First-principles data

Pca2₁ ZrO2 with Y on 6.25% and Ta on 6.25% of the cation sites, film orientation (001), -2% biaxial strain, Zr28Y2Ta2O64 simulation cell, one quasi-random structure; r2SCAN+rVV10; effective coordination number of oxygen: 3.4; average length of bonds to O: 2.125 angstrom
polar Pca2₁ Hf0.5Zr0.5O2 containing Fe on 12.5% of cation sites together with compensating O-site vacancies on 3.12% of O sites, stress-free, Hf14Zr14Fe4O62 SQS supercell, one configuration; r2SCAN+rVV10; effective coordination number of oxygen: 3.3; average length of bonds to O: 2.111 angstrom
Pca2₁ ZrO2 with Ga on 3.12% and Ta on 3.12% of the cation sites, stress-free, Zr30GaTaO64 SQS supercell, one configuration; r2SCAN+rVV10; effective coordination number of oxygen: 3.4; average length of bonds to O: 2.134 angstrom
polar orthorhombic (Pca21) Hf0.5Zr0.5O2 with Be on 3.12% of the cation sites and compensating vacancies on 1.56% of the O sites, (111) film at +2% biaxial strain, one quasi-random Zr16Hf15BeO63 cell; r2SCAN+rVV10; effective coordination number of oxygen: 3.2; average length of bonds to O: 2.114 angstrom
Pca2₁ ZrO2 with Mg on 3.12% and Ta on 6.25% of the cation sites, stress-free, Zr29Ta2MgO64 SQS supercell, one configuration; r2SCAN+rVV10; effective coordination number of oxygen: 3.4; average length of bonds to O: 2.135 angstrom
P21/c Hf0.5Zr0.5O2 with 3.12% of the cations replaced by Ca, charge-balanced by O vacancies at 1.56% site concentration, stress-free, Zr16Hf15CaO63 SQS supercell, one configuration; r2SCAN+rVV10; effective coordination number of oxygen: 3.4; average length of bonds to O: 2.135 angstrom
polar Pca2₁ Hf0.5Zr0.5O2 containing Ca on 3.12% of cation sites together with compensating O-site vacancies on 1.56% of O sites, film orientation (111), +3% biaxial strain, Zr16Hf15CaO63 simulation cell, one quasi-random structure; r2SCAN+rVV10; effective coordination number of oxygen: 3.3; average length of bonds to O: 2.149 angstrom
Pca2₁ HfO2 with Mg on 6.25% and Ta on 12.5% of the cation sites, stress-free, Hf26Ta4Mg2O64 SQS supercell, one configuration; r2SCAN+rVV10; effective coordination number of oxygen: 3.3; average length of bonds to O: 2.112 angstrom
P21/c monoclinic phase of Hf0.5Zr0.5O2 with Sn dopants occupying 6.25% of cation sites, in-plane lattice fixed to the polar phase's (001) plane at +2% biaxial strain, most stable orientation of this phase, one Hf15Zr15Sn2O64 special quasirandom structure; r2SCAN+rVV10; effective coordination number of oxygen: 3.4; average length of bonds to O: 2.132 angstrom
P21/c monoclinic phase of Hf0.5Zr0.5O2 with Ti dopants occupying 6.25% of cation sites, in-plane lattice fixed to the polar phase's (001) plane at +1% biaxial strain, most stable orientation of this phase, one Hf15Zr15Ti2O64 special quasirandom structure; r2SCAN+rVV10; effective coordination number of oxygen: 3.4; average length of bonds to O: 2.133 angstrom
ZrO2, tetragonal, S.G. P42/nmc, cation sites 12.5% La and 12.5% Nb, stress-free, Zr24La4Nb4O64 SQS supercell, one configuration; r2SCAN+rVV10; effective coordination number of oxygen: 2.9; average length of bonds to O: 2.131 angstrom
polar Pca2₁ Hf0.5Zr0.5O2 containing Sc on 12.5% of cation sites together with compensating O-site vacancies on 3.12% of O sites, film orientation (001), -2% biaxial strain, Hf14Zr14Sc4O62 simulation cell, one quasi-random structure; r2SCAN+rVV10 (remark: the polar phase is strongly distorted); effective coordination number of oxygen: 3.5; average length of bonds to O: 2.121 angstrom